Calculated properties

AlYTeO6 (P-31c, trigonal), antisite Al on the Y sublattice (Al_Y), growth conditions giving the lowest defect formation energy
functional: r2SCAN with HSE06 band edges
remark: further charges may be stable
E_form (EF at midgap): 2.90 eV

diamond cubic silicon (Fd-3m, cubic), substitutional Se impurity next to a N interstitial (Se_Si–N_i)
functional: HSE06 hybrid DFT
magnetic moment (q = +1): 0 Bohr magnetons

AlGaO3 (Pna21, orthorhombic), Si atom occupying an Al lattice site (Si_Al), under growth conditions most conducive to the defect, on the 4a site at (0.18, 0.47, 0.2)
functional: r2SCAN with HSE06 band edges
E_form (EF at midgap): 0.10 eV

(110)-oriented Na2CsSi17 surface (Fd-3m, cubic), terminated by 2 Si, with 3 Si beneath
functional: r2SCAN meta-GGA
workfunction: 4.30 eV

2H-tungsten diselenide, Re atom occupying a W lattice site next to a Se-site vacancy (Re_W–V_Se)
functional: HSE06 hybrid DFT
remark: the donor level of Re_W is probably too deep
pair binding energy (> 0 is attractive) for (Re_W–V_Se)¹⁺ formed from Re_W¹⁺ + V_Se⁰: 0.00 eV
pair binding energy (> 0 is attractive) for (Re_W–V_Se)⁰ formed from Re_W⁰ + V_Se⁰: 0.78 eV
pair binding energy (> 0 is attractive) for (Re_W–V_Se)¹⁻ formed from Re_W⁰ + V_Se¹⁻: 0.93 eV

YAg2 (I4/mmm), (101) surface, ending in Ag over Ag
functional: r2SCAN meta-GGA
workfunction: 3.91 eV

Y2Mo3O12 (yttrium molybdate) (Pba2, orthorhombic), interstitial O (O_i), growth conditions giving the lowest defect formation energy
functional: r2SCAN with HSE06 band edges
formation energy at the VBM for charge state +2: 0.43 eV
formation energy at the VBM for charge state +1: 0.95 eV
formation energy at the VBM for charge state 0: 2.48 eV
formation energy at the VBM for charge state -1: 5.60 eV
formation energy at the VBM for charge state -2: 8.45 eV

ordered Hf0.5Ti0.5O2 (P-1, triclinic), Al atom occupying a Ti lattice site (Al_Ti)
functional: DD-RSH-CAM
emission linewidth at room temperature for electron capture by the 0 charge state: 0.77 eV